* amorphous-phase As2Se3, reaction As-Se + HF → As-F + H-Se of one molecule with one As-Se bond, in the product, at one 2.43 Å As–Se bond picked for a low product, with the attacked As bonded to 3 Se, and the leaving Se to 2 As at 88° to the bond: r²SCAN+rVV10 (remark: a learned potential made the glass) separation between the As under attack and the departing Se 4.21 Å, distance between the attacked As and the F of the molecule 1.81 Å, F(molecule)–H(transferred) distance 2.04 Å, distance between the leaving Se and the transferred H 1.48 Å